DFT results

Cu4Si2Te5Se (space group P1) by PBEsol -> energy of mixing from Cu2SiSe3 and Cu2SiTe3 in the Cc structure 16.68 meV/atom